1. orthorhombic Sc2Si3 (Fdd2, #43): DFT (r2SCAN) highest phonon frequency 389 cm-1, mean phonon frequency 243 cm-1, Debye temperature of the mean phonon frequency 467 K, widest phonon gap 26 cm-1, zero point energy 45.3 meV/atom, isochoric specific heat at 298 K 0.634 J/(g K)
2. rhombohedral Sc6WO12 (R-3, #148), holes in the valence band: HSE06 with spin–orbit coupling Seebeck coefficient at 600 K (doping 1e+18 per cm³) 763 μV/K, Seebeck coefficient at 600 K (doping 1e+19 per cm³) 565 μV/K, Seebeck coefficient at 600 K (doping 1e+20 per cm³) 369 μV/K, Seebeck coefficient at 600 K (doping 1e+21 per cm³) 188 μV/K
3. monoclinic ScAs3O9 (Cc, #9): DFT (r2SCAN) (remark: signs depend on the cell's orientation) second-harmonic coefficient (d32) -2.00 pm/V, second-harmonic coefficient (d11) -1.25 pm/V, second-harmonic coefficient (d33) 0.77 pm/V, second-harmonic coefficient (d13) 0.58 pm/V, second-harmonic coefficient (d31) 0.53 pm/V, second-harmonic coefficient (d12) 0.25 pm/V
4. monoclinic AgMo3O6(PO4)2 (P21/m, #11): r2SCAN+U and HSE06 electronic permittivity 3.93, ionic permittivity 7.22, refractive index 1.98, birefringence 0.274, reflectance below the gap 0.109, electronic polarisability 30.3 Å³ per formula unit
5. Cs2S2O6 (P63mc): DFT (r2SCAN) (remark: without LO-TO splitting) highest zone-center phonon frequency 1232 cm-1
6. vacancy-ordered double perovskite Rb2PdBr6 (Fm-3m), electrons: r2SCAN with spin–orbit coupling (remark: The undoped crystal's own electrons and holes change the coefficient by 10 μV/K or more up to 10¹⁸ per cm³ at 600 K and up to 10¹⁹ at 900 K, and the second set's often at heavier doping and lower temperature too. Those values hang on the gap, and on giving electrons and holes the same relaxation time. r2SCAN usually makes a gap too narrow. HSE06 gives these bands a gap of 1.22 eV) Seebeck coefficient at 300 K (doping 1e+18 per cm³) -484 μV/K, Seebeck coefficient at 300 K (doping 1e+19 per cm³) -289 μV/K, Seebeck coefficient at 300 K (doping 1e+20 per cm³) -118 μV/K, Seebeck coefficient at 300 K (doping 1e+21 per cm³) -30 μV/K
7. Sb8Se9S3 (P-1), holes: hybrid DFT (HSE06) Seebeck coefficient at 900 K (doping 1e+18 per cm³) 712 μV/K, Seebeck coefficient at 900 K (doping 1e+19 per cm³) 517 μV/K, Seebeck coefficient at 900 K (doping 1e+20 per cm³) 320 μV/K, Seebeck coefficient at 900 K (doping 1e+21 per cm³) 133 μV/K
8. YPdF5 (P-1): DFT (r2SCAN) isochoric specific heat at 298 K 0.515 J/(g K)
9. CuAs2O6 (C2/m): r2SCAN and HSE06 electronic permittivity 3.92, ionic permittivity 6.46, refractive index 1.98, birefringence 0.168, reflectance below the gap 0.108, electronic polarisability 10.5 Å³ per formula unit
10. monoclinic palladium diphosphide (C2/c, #15), conduction electrons: r2SCAN with spin–orbit coupling (remark: The undoped crystal's own electrons and holes change the coefficient by 10 μV/K or more up to 10¹⁸ per cm³ at 600 K and up to 10¹⁹ at 900 K, and the second set's often at heavier doping and lower temperature too. Those values hang on the gap, and on giving electrons and holes the same relaxation time. r2SCAN usually makes a gap too narrow. HSE06 gives these bands a gap of 0.99 eV) Seebeck coefficient at 900 K (doping 1e+18 per cm³) -164 μV/K, Seebeck coefficient at 900 K (doping 1e+19 per cm³) -313 μV/K, Seebeck coefficient at 900 K (doping 1e+20 per cm³) -267 μV/K, Seebeck coefficient at 900 K (doping 1e+21 per cm³) -117 μV/K
11. monoclinic molybdenum trioxide (Pc, #7): DFT (r2SCAN) (remark: signs depend on the cell's orientation) piezoelectric stress coefficient (e11) -1.94 C/m², piezoelectric stress coefficient (e12) -1.07 C/m², piezoelectric stress coefficient (e13) 2.24 C/m², piezoelectric stress coefficient (e15) -0.06 C/m², piezoelectric stress coefficient (e24) -0.17 C/m², piezoelectric stress coefficient (e26) -3.77 C/m²
12. hexagonal Mn5Si3 (P63/mcm, #193), 300 K: DFT (r2SCAN) frequency below which heat is carried (50%) 93 cm-1, frequency below which heat is carried (90%) 213 cm-1
13. C12H6KN4O2S (P21/m): r2SCAN+rVV10 and HSE06 (remark: has imaginary modes) static dielectric constant 4.1
14. trigonal AgNiGaF6 (P-31c, #163): r2SCAN+U volume 13.5 Å³/atom
15. 1T-platinum disulfide, conduction electrons: HSE06 with spin–orbit coupling Seebeck coefficient at 600 K (doping 1e+18 per cm³) -689 μV/K, Seebeck coefficient at 600 K (doping 1e+19 per cm³) -492 μV/K, Seebeck coefficient at 600 K (doping 1e+20 per cm³) -304 μV/K, Seebeck coefficient at 600 K (doping 1e+21 per cm³) -155 μV/K
16. SrAl2O(BO3)2 (R-3c): DFT (r2SCAN) isochoric specific heat at 298 K 0.672 J/(g K)